Calculated properties

At the r²SCAN molecular dynamics level, the recoil ejection of Br from the surface of initially clean Si(100)-p(2×2) (asymmetric dimers) with 6.8 Br/nm² added (1.18 nm² slab at 0 K, outermost Br with 1 bond to substrate Si, launched at 4.868 eV along the outward normal, single run) shows a Br kinetic energy perpendicular to the surface at 16.15 fs of 3.99 eV, a Br kinetic energy perpendicular to the surface at 34.85 fs of 2.76 eV, a Br kinetic energy perpendicular to the surface at 53.53 fs of 1.84 eV, a Br kinetic energy perpendicular to the surface at 81.35 fs of 0.97 eV and a Br kinetic energy perpendicular to the surface at 121.1 fs of 0.59 eV.